{"compound": "SnGe", "space_group": "P3m1", "system": "Sb substituting for Ge (next to 4 Ge), 1 in 12", "method": "optB88-vdW", "mean density of states in a window of roughly ±0.4 eV centred on EF [states/eV per atom]": 0.188}